## orthorhombic O16Pt4S3Se [Imm2]
hybrid DFT (HSE06) results
remark: doubtful: the cell and its end members may not have kept one structure
energy of mixing from PtSeO4 and PtSO4 in the Cmcm structure: 1.845 meV/atom

## orthorhombic O16Pt4SSe3 [Imm2]
r2SCAN+D3(BJ) results
remark: doubtful: the cell and its end members may not have kept one structure
energy of mixing from PtSeO4 and PtSO4 in the Cmcm structure: 2.025 meV/atom